RbIBr₂ in R3̄m, cell parameters taken from KIBr₂ by SCAN -> conduction-band effective mass 0.71 m_e